First-principles data

Formula  Symmetry  Method  K0 [GPa]
hexagonal Sc6NbTe2  No. 189  r²SCAN  64
Ag2PtO4  C2/m  r²SCAN  84
RuRh4Pt5  P4/mmm  r²SCAN  261
triclinic C30H22Br8Cd2N4O12  No. 2  r²SCAN+rVV10  21
monoclinic K2Sn2Se5  No. 15  r²SCAN+rVV10  26
hexagonal TiCuSn  No. 186  r²SCAN  103
orthorhombic Ba2Ag3Ga  No. 44  r²SCAN  37
monoclinic tetrachlorotitanium  No. 14  r²SCAN+rVV10  8